Calculated properties

Ti4Si2CN (P-3m1, #164) by r²SCAN+SOC → enthalpy of formation -1.1 eV per atom